Ta3Co2Ga2 in I4/mmm
functional: DFT-r2SCAN
remark: the magnetic order is undecided
net magnetic moment μ: 0.00 μ_B/atom